{"formula": "Pt", "sg": "Fm-3m", "case": "cleavage through a sheet of Cu on Pt sites in the (111) plane, 3.72 Cu per nm² or 1 per 4 primitive cells of the plane, neutral cell, cut between atomic planes 2.27 Å apart", "xc": "r²SCAN+rVV10 on r²SCAN geometries", "remark": "not checked against measurements", "change in the rigid work of separation per Cu atom (from the pure crystal's) [eV]": 0.40, "peak traction (in rigid separation, estimated at r2SCAN's peak opening) [GPa]": 31.4, "relative change in the peak traction (from the pure crystal's, estimated at r2SCAN's peak opening) [%]": 5.1}
{"formula": "Ru", "sg": "P63/mmc", "case": "(0001) cleavage with Cu replacing Ru atoms at the fracture plane, copper sheet concentration 3.95/nm², equivalent to 1 in every 4 primitive planar cells, neutral supercell, split at an interlayer distance of 2.13 Å", "xc": "PBEsol on rescaled r²SCAN geometries", "remark": "not checked against measurements", "change in the rigid work of separation per Cu atom (from the pure crystal's) [eV]": -1.12, "peak traction (in rigid separation, estimated at r2SCAN's peak opening) [GPa]": 37.7, "relative change in the peak traction (from the pure crystal's, estimated at r2SCAN's peak opening) [%]": -10.4}
{"formula": "Co", "sg": "P63/mmc", "case": "(0001) cleavage with Cu replacing Co atoms at the fracture plane, copper sheet concentration 4.78/nm², equivalent to 1 in every 4 primitive planar cells, neutral supercell, split at an interlayer distance of 1.98 Å", "xc": "r²SCAN+rVV10 on rescaled PBEsol geometries", "remark": "not checked against measurements", "change in the rigid work of separation per Cu atom (from the pure crystal's) [eV]": -0.28, "peak traction (in rigid separation, estimated at PBEsol's peak opening) [GPa]": 35.1, "relative change in the peak traction (from the pure crystal's, estimated at PBEsol's peak opening) [%]": -4.9}